First-principles data

CdYAl4 in Immm / SevenNet-l3i5 (machine-learned potential) / cell volume per atom: 20.0 Å³/atom
As2Ni2Sr in I4/mmm, No. 139, -1.5% biaxial strain in the (100) plane / OFR2 / cell volume per atom: 17.2 Å³/atom
BeHg2Te3 in Cmc2_1, No. 36 / PET-OMat-S+D3(BJ) (machine-learned potential) / G_VRH: 19.20 GPa / Young's modulus (Voigt–Reuss–Hill average): 50.57 GPa / VRH Poisson's ratio: 0.317 / speed of sound (longitudinal, polycrystalline): 3.119 km/s / speed of sound (shear waves, polycrystal): 1.614 km/s / Debye temperature from elastic constants: 173.5 K
CuAu-ordered copper aluminum diselenide, +0.8% uniaxial strain along [110] / vdW-DF-cx (remark: doubtful: differences from other cells or methods may come from unequal k-meshes, smearings or other settings) / energy relative to the unstrained structure: 0.305 meV atom⁻¹
SrGa2B2N in I4/mmm / HSE06 (remark: without LO-TO splitting) / highest phonon wavenumber at q = 0 (without LO–TO splitting): 1314 1/cm
NbF4 (niobium tetrafluoride) in I4/mmm, No. 139, -1% uniaxial strain along [100] / rVV10 (remark: without LO-TO splitting) / highest phonon wavenumber at q = 0 (without LO–TO splitting): 589 1/cm
La4PSn in P4/mmm, No. 123 / PET-MAD-S 1.6 (machine-learned potential) (remark: without LO-TO splitting) / highest phonon wavenumber at q = 0 (without LO–TO splitting): 257 1/cm
CGe4Si5 in I-4m2, No. 119, at 12 GPa / LDA+SOC / electronic DOS in a window of about ±0.2 eV centered on the Fermi energy: 0.082 states/eV per atom
Pb4S2SeTe in Pmmm, No. 47 / HSE06 / lowest zone-center optical phonon frequency (negative if imaginary): -77.61 1/cm
CdGeK2Se4 in I-42m, No. 121 / r2SCAN / lowest zone-center optical phonon frequency (negative if imaginary): 60.49 1/cm / average high-frequency dielectric constant: 5.091 / directionally averaged long-wavelength refractive index: 2.256 / optical birefringence (extraordinary minus ordinary): 0.322
Al3GaLa4O12 in P-1, No. 2 / B3LYP / theoretical electronic band gap: 6.05 eV
Se2TeZn3 in Imm2, No. 44 / PBEsol (remark: doubtful) / static ε_r: 10.9
Mn4PtTa in F-43m, No. 216 / r2SCAN / lowest zone-center optical phonon frequency (negative if imaginary): 120.8 1/cm
Cs2MoF5 in P4/mmm, +1.5% biaxial strain in the (001) plane / HLE17 (remark: not the ground state) / magnetization M: 0.37 μB/atom
In3GaN2As2 in P3m1 / PBEsol / Debye temperature from elastic constants: 290.6 K
C4GeMoW2 in P3m1, No. 156, -0.5% biaxial strain in the (11-20) plane / r2SCAN / theoretical electronic band gap: 0.00 eV
CaPbTi2O6 in P4mm / HSE06 (remark: doubtful: it relaxed to a cell whose proportions differ from the given one's by over 8%) / cell volume per atom: 12.9 Å³/atom
CN2Nb3 in Amm2, No. 38 / HSE06 / electronic DOS in a window of about ±0.4 eV centered on the Fermi energy: 0.189 states/eV per atom
N5TiW4 in P-6m2, No. 187 / PBEsol / lowest zone-center optical phonon frequency (negative if imaginary): 67.22 1/cm / basal-plane resistivity due to electron-phonon scattering at 300 K: 46.80 μΩ-cm / phonon contribution to the c-axis resistivity at 300 K: 191.3 μΩ-cm / electron-phonon interaction constant lambda: 1.209 / electronic MFP λ_e (T = 300 K): 1.963 nm
AlB2N3 in Cm, -3% uniaxial strain along [100], other dimensions held / SCAN+rVV10 / energy relative to the unstrained structure: 7.118 meV atom⁻¹ / applied uniaxial stress (σ > 0 for tension): -8.629 GPa
Cd6HgTe7 in R3m, No. 160 / HSE06 / theoretical electronic band gap: 1.08 eV
Hg3MgSeTe3 in R3m, No. 160, +1.6% biaxial strain in the (0001) plane / SOGGA / lowest zone-center optical phonon frequency (negative if imaginary): 15.32 1/cm
SnSi4 in C2/m / GFN1-xTB (tight binding) / cell volume per atom: 23.6 Å³/atom
Cd3Hg2MgS6 in P3m1, No. 156 / r2SCAN / effective mass of electrons: 0.13 m0
Br2F4Rb2Se in I4/mmm, No. 139 / r2SCAN / formation energy: -1.97 eV/atom
Ga8PSb7 in F-43m, No. 216 / PBEsol / maximum phonon frequency at Γ (simulation cell): 290.9 1/cm / mixing energy relative to GaP and GaSb in the F-43m structure: 30.02 meV atom⁻¹
CoNi3Sc6Zn2 in I4mm, No. 107, -0.8% biaxial strain in the (001) plane / optB88-vdW / electronic DOS in a window of about ±0.4 eV centered on the Fermi energy: 0.727 states/eV per atom
AlInN3Sc in P3m1, No. 156 / LAK / cell volume per atom: 11.0 Å³/atom
Cr8MgGa in P-1 / MACE-MPA-0 (machine-learned potential) / speed of sound (shear waves, polycrystal): 3.575 km/s / Debye temperature from elastic constants: 507.1 K
AsB5N3P in Imm2, No. 44, at 2 GPa / PBEsol (remark: without LO-TO splitting) / highest phonon wavenumber at q = 0 (without LO–TO splitting): 1028 1/cm
H in Pa-3 / GW (G0W0 from r²SCAN) / theoretical direct gap E_g,dir: 15.96 eV [experimental value: H2 (solid, P63/mmc): optical gap 11.1 eV (solid hydrogen, absorption edge, approximate)]
Ba2ZnTeO6 in Fm-3m / PET-OMAD-S (machine-learned potential) / cell volume per atom: 13.7 Å³/atom